Calculated properties

Si, gold–carbon defect pair (Au_Si–C_i), charge 0, spin 3/2, about Cs symmetry, nucleus: Si with 4 Si at 2.32 to 2.36 Å, 3.31 Å from the atom with the most spin, mean of 2 alike; PBEsol on HSE06 geometries (remark: a state with opposed spins is lower; the ground state is unsure; not a gapped ground state in this method; the isotropic part lacks core polarization); A_iso(²⁹Si) -22.1 MHz; ²⁹Si dipolar hyperfine coupling T (A∥ = a_iso + 2T) -1.77 MHz